{"compound": "Si", "space_group": "Fd3̄m, No. 227", "system": "V_Si at the core of an interstitial Frank partial dislocation, Burgers vector 1/3⟨111⟩, line along ⟨110⟩, fault plane (111), core structure: 5/7 ring, with every atom fourfold, one defect per 15.4 Å of line", "method": "HSE06 on r2SCAN geometries", "remark": "the same calculation in r2SCAN missed its lab check", "binding energy to the dislocation (positive = attractive) at a Fermi level 0.19 eV above the VBM [eV]": 2.87, "binding energy to the dislocation (positive = attractive) at a Fermi level 0.8 eV above the VBM [eV]": 2.71}
{"compound": "Mo", "space_group": "Im3̄m, No. 229", "system": "Mo-site Mn impurity at the mixed dislocation (b = 1/2⟨111⟩, character angle 71°), b = 1/2⟨111⟩, line direction ⟨111⟩, slip plane (110), defect spacing of 8.1 Å along the line", "method": "r2SCAN on PBEsol geometries", "remark": "this method missed its lab check in other metals; relaxed with another moment than this method's", "defect–dislocation interaction energy, with attraction counted as positive [eV]": 0.58}